Calculated properties

At the PBEsol level, Ga-site In (In_{Ga}) in tetragonal Mg2Ir5GaB2 in #127 (1 in 4) (remark: doubtful) shows a density of states within about 0.4 eV of the Fermi energy of 0.308 states/eV per atom.